First-principles data

We ran PBEsol ΔSCF on r2SCAN+rVV10 geometries on a surface Ru atom (bonded to H and 9 Ru; level with the adsorbate-free surface's top heavy atom) beside intact adsorbed AlEt3 on pristine ruthenium (0001) substrate (0.99 nm⁻² coverage) (remark: its lab check passed, but had no case like this; partly dissociated, with a bond stretched by over 18%) and found that its EB(Ru 3d5/2) (EF = 0, calibrated to one experimental line) is 279.71 eV and its Ru 3d5/2 core-level shift with respect to the substrate line is -0.28 eV.